formula	theory	remark	result
ligand-exchange pathway from BCl3 + AlH3 to BHCl2 + AlH2Cl in the gas phase	PBE0-D3(BJ)//ωB97X-D3(BJ)	not checked against measurements	ΔHr(T = 298 K) -87.2 kJ/mol
gas-phase reaction Se(NMe2)2 + H2O → Se(NMe2)(OH) + HNMe2	r²SCAN-D4//PBE0-D3(BJ)	not checked against measurements	298 K reaction enthalpy 22.7 kJ/mol
gas-phase reaction Mo(NMe2)5 → MoH(NMe2)4 + MeN=CH2	r²SCAN-D4//PBE0-D3(BJ)	not checked against measurements	298 K reaction enthalpy 136.0 kJ/mol
gas-phase reaction GeCl3(OtBu) → GeCl3(OH) + Me2C=CH2	PBE0-D3(BJ)	not checked against measurements	298 K reaction enthalpy 68.6 kJ/mol; molar reaction entropy Δ_rS_m at 298 K and 1 bar 191 J/(mol K)
gas-phase reaction WOF → WF + O	optB88-vdW//PBE0-D3(BJ)	not checked against measurements	ΔHr(T = 298 K) 791.7 kJ/mol
the gas-phase reaction BH2I → BHI + H	ωB97M(2)//PBE0-D3(BJ)	not checked against measurements	ΔHr(T = 298 K) 435.5 kJ/mol
gas-phase reaction AlHI2 → AlI2 + H	r²SCAN-D4//PBE0-D3(BJ)	not checked against measurements	ΔHr(T = 298 K) 316.7 kJ/mol
gas-phase reaction CoBr2 + SiH4 → CoHBr + SiH3Br	CCSD(T)//PBE0-D3(BJ)	not checked against measurements	298 K reaction enthalpy 85.4 kJ/mol